Simulation summary

According to r2SCAN, Ag2 Te3 Ti1 [Cmc2_1, #36] (remark: doubtful: it includes the strain energy of another functional's geometry) has an E_form of -0.35 eV per atom.